Computed values

When phosphorus-site arsenic (As_P) in BaFe2P2O8 (R-3) (1 out of 8) is calculated with r²SCAN, the total magnetic moment per cell is 32 μ_B and the highest spin magnetic moment among all atomic sites is 3.628 μ_B.
When a neutral Ga vacancy in YGaF6 (Fm-3m) (32-atom cell) is calculated with HISS, the calculated largest spacing between adjacent energy levels near the Fermi level is 7.977 eV, the calculated highest occupied to lowest unoccupied eigenvalue gap is 0.761 eV, the total magnetic moment per cell is 3 μ_B and the highest spin magnetic moment among all atomic sites is 0.515 μ_B.
When the Ta4CoP(101) surface (P4/mcc) (7.7 Å thick film) is calculated with HSE06, the work function Φ is 4.26 eV.
We ran PBEsol on MoMnGaC (P-3m1) and found that its near-Fermi-level density of states (DOS, window half-width ≈ 0.4 eV) is 0.506 states/eV per atom, its spin polarization near the Fermi level is -23.64 % and its highest spin magnetic moment among all atomic sites is 2.010 μ_B.